Computed values

Eu3BiO6 in R3
functional: PBEsol with Hubbard-I f levels
computed Eg in the Hubbard-I limit (zero or 4f-level-limited): 2.9 eV